Calculated properties

According to r²SCAN+D3(BJ)-ATM, a Cl atom occupying a F lattice site (Cl$_\text{F}$) (6-fold site) in layered perovskite potassium tetrafluorozincate (1 in 20) has a calculated widest gap in the density of states around E$_F$ of 4.958 eV and a calculated energy gap between occupied and unoccupied states of 4.958 eV.

According to r2SCAN, a neutral Sn vacancy (next to 1 Si and 3 Sn) in Sn3Si5 (P3m1) (32-atom cell) has a mean outward relaxation of the nearest neighbours around the defect of -0.475 angstrom and a maximum change in position of a host atom of 0.576 angstrom.

At the PET-MAD-S 1.6 (machine-learned potential) level, the (100) surface of HfPd4Au4 (I4/mmm) (8.6 Å film) shows a specific surface energy of 1.54 J/m^2.

At the HSE06 level, Se substituting for O in HfZr3O (R-3m) (1 in 7) shows a density of states within about 0.4 eV of the Fermi energy of 0.527 states/eV per atom.

According to TM, Mg2In9Sn (P4/mmm) has a density of states within about 0.4 eV of the Fermi energy of 0.440 states/eV per atom.

At the Stillinger-Weber (force field) level, Cd1 Te2 Zn1 (I$\bar{4}$2d) shows a C44 of 25.07 GPa, a Hill-averaged Poisson ratio of 0.314, a longitudinal sound velocity v$_l$ (polycrystalline) of 3.598 km s⁻¹, a v$_t$ (polycrystal) of 1.874 km s⁻¹ and an elastic-constant Debye temperature T$_D$ of 198.6 K.

According to PBE0, a P atom occupying an O lattice site (P$_\text{O}$) (3-fold site) in M-type gadolinium tantalate (C2/c) (1 in 16) has a calculated energy gap between occupied and unoccupied states of 2.192 eV, a net μ$_{spin}$ per cell of 29 Bohr magnetons and a maximum spin magnetic moment on a single atom of 6.954 Bohr magnetons.

According to HSE06, Al3 Ga1 Ge2 Mg2 N8 (Cm) has a median optical transition energy of 9.342 eV.

At the HSE06 level, a S atom occupying an As lattice site (S$_\text{As}$) in As1 B2 P1 (I$\bar{4}$2d) (1 in 10) shows a calculated widest gap in the density of states around E$_F$ of 1.790 eV and a calculated energy gap between occupied and unoccupied states of 0.000 eV.

According to WC, a neutral F vacancy (V$_\text{F}$) in F6 Mg2 Pb1 (P$\bar{3}$1m) (27-atom cell) has a net μ$_{spin}$ per cell of 1 Bohr magnetons and a maximum spin magnetic moment on a single atom of 0.173 Bohr magnetons.

According to LDA+SOC, Ba1 Ga1 (11$\bar{2}$0) (P6$_3$/mmc) (16.8 Å film) (remark: doubtful) has a density of states within about 0.2 eV of the Fermi energy of 1.078 states/eV per atom.

According to mBEEF, a neutral In-on-Al antisite (In$_\text{Al}$) in Al1 As6 Ga3 In2 (Pmm2) (48-atom cell, from the pure elements) (remark: doubtful: it includes the strain energy of another functional's geometry) has a formation enthalpy of 0.85 eV.